Computed values

PET-OMat-S+D3(BJ) (machine-learned potential) gives tetragonal Al5AsSb4 (I-4) (pressurized to 1 GPa) a volume per atom of 27.3 A^3/atom.
rev-vdW-DF2 gives trigonal ScHf3N2S2 (P3m1) a volume per atom of 14.1 A^3/atom.
GGA-PBEsol predicts that trigonal Ba3Au2Cu2As4 (P-3m1) has a volume per atom of 24.6 A^3/atom.
GGA-PBEsol gives GePbCSn (P-4m2) a volume per atom of 23.0 A^3/atom.
HSE predicts that YPd5Te (P4/mmm) has a volume per atom of 18.2 A^3/atom.
PET-OMat-S+D3(BJ) (machine-learned potential) gives zinc-blende AlP (uniaxial [111] strain of +3.6%) a volume per atom of 20.7 A^3/atom.
MACE-MPA-0 (machine-learned potential) predicts that orthorhombic KLaGe2O6 (Imm2) has a volume per atom of 11.4 A^3/atom.
DFT-LDA predicts that V2CP MAX phase (P63/mmc) has a volume per atom of 10.6 A^3/atom.